Computed values

trigonal YPdPtIn [P-3m1]; DFT (r2SCAN); average QTAIM atomic volume of Y: 15.0 Å³; average QTAIM atomic volume of Pd: 21.6 Å³; average QTAIM atomic volume of Pt: 24.9 Å³; average QTAIM atomic volume of In: 19.4 Å³
monoclinic Mg3Pd2Si [C2/m]; DFT (r2SCAN); nearest-neighbour bond length d(Pd–Si): 2.42 angstrom; nearest-neighbour bond length d(Mg–Pd): 2.69 angstrom
Hf2Pd3In [Cmmm]; DFT (r2SCAN); principal EFG component V_zz at the Hf site: 4.81 ×10²¹ V/m²; (V_xx − V_yy)/V_zz at the Hf site: 0.80; magnitude of e²qQ/h at the Hf site: 392 MHz; highest Hf NQR frequency: 78.4 MHz; principal EFG component V_zz at the In site: 12.0 ×10²¹ V/m²; (V_xx − V_yy)/V_zz at the In site: 0.69
C10H8O5 [P-1]; r2SCAN+rVV10; calculated bandgap: 3.20 eV
orthorhombic La3AuO [Pnma]; r2SCAN+rVV10; electron occupation of the 2p subshell per oxygen atom: 4.8; band center ε_2p − E_F of occupied O states: -5.16 eV
orthorhombic Y2FeSbO7 [Imma]; r2SCAN+U; m_h* along a: 1.6 mₑ; hole effective mass along b: 3.2 mₑ; c-axis hole mass m_h,c: 7.7 mₑ
rhombohedral GaPuF6 [R-3m]; DFT (r2SCAN); volume: 18.2 Å3/atom
rhombohedral Mg2Ir3Ge [R-3m]; DFT (r2SCAN); Drude plasma energy ħΩ_p: 3.64 eV; Fermi velocity v_F (rms): 3.19 ×10⁵ m/s; product of resistivity and mean free path: 13.4 ×10⁻¹⁶ Ω m²; min. plasma freq.: 3.00 eV; plasma frequency along the direction where it is highest: 4.67 eV; resistivity–mean free path product along the best axis: 9.38 ×10⁻¹⁶ Ω m²